DFT results

When In impurity at the bcc Mo Σ7 (321)[-111] symmetric tilt GB (solute concentration at the boundary of 1 atom/0.93 nm²) is calculated with r2SCAN (remark: this method missed its lab check), the energy change on moving the solute from a substitutional site in bulk Mo to the most stable segregation site is -0.91 eV.
We ran r2SCAN ΔSCF on an O atom (bonded to 3 Al at 1.77 to 2.11 Å; 2.1 Å from the defect's centre; 3.4 Å into the amorphous Al2O3 from the electrode's outer plane) at an O vacancy (2.0 Å into the amorphous Al2O3 from the electrode's outer plane) in a stack of amorphous Al2O3 between TaN(001) electrodes with 4.8 more O per nm² (remark: atoms' shifts narrowly missed their lab check; one small model of the interface; the stack has a lower, rebuilt form; includes a wider rearrangement of the stack; the oxide's binding energies are probably too high) and found that its O 1s BE (vs. E_F, calibrated to one measured line) is 532.00 eV.
We ran HISS on F on O's site in amorphous In-Ga-Zn oxide (In:Ga:Zn = 1:4:1) (at an O site originally bonded to Ga at 1.81 Å, Ga at 1.93 Å, Ga at 1.94 Å, Fermi level at the conduction band minimum, against ½F2 and ½O2) (remark: a learned potential made the glass; not checked against measurements; one site in one model) and found that its formation energy in charge state +1 is 0.04 eV.
When an O atom (neighbours Ga at 2.01 Å (which has 5 O), In at 2.16 Å (5 O), In at 2.24 Å (4 O), In at 2.34 Å (6 O); 2.62 Å from the defect) at an O vacancy (charge +2; the missing O was bonded to 2 In and 1 Ga; nearest metals In at 2.3 Å, In at 2.4 Å, Ga at 3.3 Å, In at 3.4 Å and In at 3.6 Å) in amorphous In-Ga-O with In:Ga = 1:1 (1 eV broadening, energies calibrated against the measured ZnO peak) is calculated with r2SCAN with half a core hole (remark: such values missed their lab check; a learned potential made the glass), the O K-edge absorption threshold (taken at a cross-section of 0.25 Mb) is 531.48 eV, the O K-edge XAS centroid (528–548 eV) is 538.24 eV, the O K-edge XANES peak energy (peak 1 of 4) is 533.1 eV, the energy of the 2nd of 4 maxima in the oxygen K-edge X-ray absorption spectrum is 534.8 eV, the photon energy at the 3rd of 4 O K-edge absorption maxima is 540.3 eV and the O K-edge XAS peak position (4th of 4 peaks) is 546.7 eV.